Computed values

NbBa2TlO6 (space group I4/m)
functional: r2SCAN
mass density: 7.42 g/cm³
formation energy with respect to competing phases: -28 meV/atom
atomization energy per atom: 5.57 eV per atom

Zr3C2 (space group R-3c)
functional: r2SCAN
mass density: 6.38 g/cm³
formation energy with respect to competing phases: 166 meV/atom
atomization energy per atom: 7.18 eV per atom
N(E_F): 0.50 per eV per atom

2H-barium nickel trioxide (space group P6_3/mmc)
functional: r2SCAN
mass density: 6.13 g/cm³
atomization energy per atom: 5.00 eV per atom

NbOBrCl (space group C2)
functional: r2SCAN
mass density: 4.03 g/cm³
formation energy with respect to competing phases: 2 meV/atom
atomization energy per atom: 4.90 eV per atom

Na2WO4 (disodium tungstate) (space group C2/c)
functional: r²SCAN+rVV10
mass density: 5.58 g/cm³
atomization energy per atom: 5.48 eV per atom

Ga2SiO5 (space group P2_1/m)
functional: r2SCAN
mass density: 4.33 g/cm³
formation energy with respect to competing phases: 25 meV/atom
atomization energy per atom: 5.48 eV per atom

PdTi6Sb (space group Pm-3)
functional: r2SCAN
mass density: 6.38 g/cm³
formation energy with respect to competing phases: 5 meV/atom
atomization energy per atom: 4.73 eV per atom
N(E_F): 0.76 per eV per atom

TaC2O4 (space group Fmmm)
functional: r²SCAN+rVV10
mass density: 4.19 g/cm³
formation energy with respect to competing phases: 294 meV/atom
atomization energy per atom: 6.74 eV per atom

Pt2TeSe (space group R3m)
functional: r²SCAN+rVV10
mass density: 11.67 g/cm³
formation energy with respect to competing phases: 53 meV/atom
atomization energy per atom: 4.69 eV per atom
N(E_F): 0.48 per eV per atom

Y4MgCo6Ge6 (space group Im-3m)
functional: r2SCAN
mass density: 6.86 g/cm³
formation energy with respect to competing phases: 68 meV/atom
atomization energy per atom: 4.63 eV per atom
N(E_F): 0.40 per eV per atom

K2Pb2O3 (space group I213)
functional: r2SCAN
mass density: 5.96 g/cm³
formation energy with respect to competing phases: -55 meV/atom
atomization energy per atom: 3.69 eV per atom
experimental value: density = 5.98 g/cm³ (cubic)

La4Zn3Sb8 (space group P-42m)
functional: r²SCAN+rVV10
mass density: 7.00 g/cm³
formation energy with respect to competing phases: -3 meV/atom
atomization energy per atom: 3.84 eV per atom
N(E_F): 0.22 per eV per atom

WSn2MgO6 (space group R3)
functional: r2SCAN
mass density: 5.46 g/cm³
formation energy with respect to competing phases: 74 meV/atom
atomization energy per atom: 5.40 eV per atom

Co2SrP2 (space group I4/mmm)
functional: PBEsol
mass density: 5.59 g/cm³
N(E_F): 0.67 per eV per atom

ErOCl (space group R-3m)
functional: r²SCAN+rVV10
mass density: 6.54 g/cm³

NaMgF3 (space group I4/mcm)
functional: r2SCAN
mass density: 3.06 g/cm³
formation energy with respect to competing phases: 20 meV/atom
atomization energy per atom: 4.58 eV per atom
experimental value: NaMgF3 (neighborite, Pnma): density = 3.058 g/cm³ (X-ray density)

Hf2Se (space group P63/mmc)
functional: r2SCAN
mass density: 11.56 g/cm³
formation energy with respect to competing phases: -43 meV/atom
atomization energy per atom: 6.02 eV per atom
N(E_F): 0.35 per eV per atom

ZrTiInC (space group P-6m2)
functional: PBEsol
mass density: 6.77 g/cm³
N(E_F): 0.28 per eV per atom

NaCl-type lanthanum monotelluride
functional: r²SCAN+rVV10
mass density: 6.56 g/cm³
formation energy with respect to competing phases: -109 meV/atom
atomization energy per atom: 5.21 eV per atom
N(E_F): 0.69 per eV per atom
experimental value: density = 6.68 g/cm³ (cubic, theoretical density)

CsIO3 (caesium iodate) (space group Pmn2_1)
functional: r²SCAN+rVV10
mass density: 5.19 g/cm³
formation energy with respect to competing phases: -88 meV/atom
atomization energy per atom: 3.25 eV per atom
experimental value: CsIO3 (phase not stated): density = 4.934 g/cm³ (293 K)

CuLi2P (space group F-43m)
functional: r²SCAN+rVV10
mass density: 3.84 g/cm³
atomization energy per atom: 3.28 eV per atom

K2UZrO6 (space group Fm-3m)
functional: LDA
mass density: 5.89 g/cm³

TlLiTe (space group F-43m)
functional: r²SCAN+rVV10
mass density: 6.81 g/cm³
formation energy with respect to competing phases: 121 meV/atom
atomization energy per atom: 2.79 eV per atom

TlMn2AsSe (space group I4mm)
functional: r²SCAN+rVV10
mass density: 6.63 g/cm³
atomization energy per atom: 3.56 eV per atom